DFT results

1. CdZnSc4O8 [F-43m]: WC heat of formation -2.94 eV per atom
2. LiBiHf2O6 [R3]: PBEsol heat of formation -2.73 eV per atom
3. LiAlTi2O6 [Pmm2]: PBEsol heat of formation -2.76 eV per atom
4. Cu2HN [R3m]: r2SCAN+rVV10 (remark: doubtful: it includes the strain energy of another functional's geometry) heat of formation 0.51 eV per atom